- Zr₅Se(201) slab in C2/m: r2SCAN E_surf 1.18 J/m2
- ThTaN3 in Pnma: DD-r2SCANH with spin-orbit coupling computed band-gap energy 1.35 eV